First-principles data

[r²SCAN] PdTeSe4 (P2/m, no. 10): average Te nearest-neighbor distance = 2.802 angstrom, average Se nearest-neighbor distance = 2.473 angstrom
[GGA-PBEsol] Ag2AlBTe3Se (P1, no. 1): average Te nearest-neighbor distance = 2.283 angstrom
[GGA-PBEsol] ordered CsSnTe2.5S0.5 (P1, no. 1): average Te nearest-neighbor distance = 2.731 angstrom
[r²SCAN] PdTe2Se3 (Pm): average Te nearest-neighbor distance = 2.688 angstrom, average Se nearest-neighbor distance = 2.565 angstrom